crystal; space group; theory; result
orthorhombic Ga₄Sc₂Y; Immm, no. 71; DFT (r2SCAN); "bare intraband plasma frequency ħω_p 3.18 eV; minimum unscreened plasma energy over polarizations 2.43 eV; lowest plasmon frequency 14.10 eV; plasmonic quality factor −ε1/ε2 at 633 nm 0.21; solar absorptance of an opaque sample 49 %; visible transmittance T_vis at a film thickness of 10 nm 35 %"
orthorhombic Ru₅MnZr₆; Immm, no. 71; DFT (r2SCAN); "bare intraband plasma frequency ħω_p 4.64 eV; minimum unscreened plasma energy over polarizations 4.53 eV; lowest plasmon frequency 11.56 eV; solar absorptance of an opaque sample 45 %; visible transmittance T_vis at a film thickness of 10 nm 17 %; width of the hyperbolic region 0.00 eV"
CrFeIr; P-6m2; DFT (r2SCAN); "bare intraband plasma frequency ħω_p 2.82 eV; minimum unscreened plasma energy over polarizations 2.37 eV; solar absorptance of an opaque sample 39 %; visible transmittance T_vis at a film thickness of 10 nm 11 %; width of the hyperbolic region 0.00 eV; interband ε2 averaged over 800–2500 nm 36"
cubic Al₂Ti₆C; Fm3̄m, no. 225; DFT (r2SCAN); "bare intraband plasma frequency ħω_p 1.95 eV; lowest plasmon frequency 16.43 eV; solar absorptance of an opaque sample 46 %; visible transmittance T_vis at a film thickness of 10 nm 23 %; interband ε2 averaged over 800–2500 nm 35"
tetragonal Co₂LaB₂C; I4/mmm, no. 139; DFT (r2SCAN); "bare intraband plasma frequency ħω_p 3.16 eV; minimum unscreened plasma energy over polarizations 2.24 eV; lowest plasmon frequency 15.27 eV; plasmonic quality factor −ε1/ε2 at 633 nm 0.04; solar absorptance of an opaque sample 44 %; visible transmittance T_vis at a film thickness of 10 nm 21 %"
tetragonal Pd₂RhFe; P4mm, no. 99; DFT (r2SCAN); "bare intraband plasma frequency ħω_p 6.07 eV; minimum unscreened plasma energy over polarizations 4.74 eV; lowest plasmon frequency 8.35 eV; plasmonic quality factor −ε1/ε2 at 633 nm 0.44; solar absorptance of an opaque sample 30 %; visible transmittance T_vis at a film thickness of 10 nm 18 %"
tetragonal Rh₆MoTi; P4/mmm, no. 123; DFT (r2SCAN); "bare intraband plasma frequency ħω_p 5.53 eV; lowest plasmon frequency 9.61 eV; plasmonic quality factor −ε1/ε2 at 633 nm 0.05; solar absorptance of an opaque sample 30 %; visible transmittance T_vis at a film thickness of 10 nm 6 %; width of the hyperbolic region 0.00 eV"
orthorhombic Pt₃Rh₃B₂; Cmcm, no. 63; DFT (r2SCAN); "bare intraband plasma frequency ħω_p 4.73 eV; minimum unscreened plasma energy over polarizations 3.27 eV; lowest plasmon frequency 23.71 eV; plasmonic quality factor −ε1/ε2 at 633 nm 0.58; solar absorptance of an opaque sample 31 %; visible transmittance T_vis at a film thickness of 10 nm 21 %"